Calculated properties

tetragonal CuIn3P2Te2 (P-4m2, no. 115) | HSE06+SOC | undoped Seebeck coefficient (a, 300 K) -567 μV/K | undoped Seebeck coefficient (c, 300 K) -964 μV/K
rhombohedral Bi3InTe6 (R3m, no. 160) | HSE06+SOC | undoped Seebeck coefficient (c, 300 K) 142 μV/K | undoped Seebeck coefficient (c, 600 K) 137 μV/K | undoped Seebeck coefficient (c, 900 K) 77 μV/K